| Crystal | Symmetry | Case | Method | Mean density of states in a window of roughly ±0.4 eV centred on E$_F$ [states/eV per atom] |
|---|---|---|---|---|
| Ir3In | Pm-3m | Cd substituting for In, 1 in 8 | GGA-PBEsol | 0.991 |
| Ag$_3$As (trisilver arsenide) | P6$_3$cm, hexagonal | - | DFT-LDA | 0.247 |
| rock-salt LaSb | Fm-3m | - | DFT-LDA | 0.173 |
| GeSiTi$_2$ | Pmmm, orthorhombic | - | LDA (VWN) | 0.642 |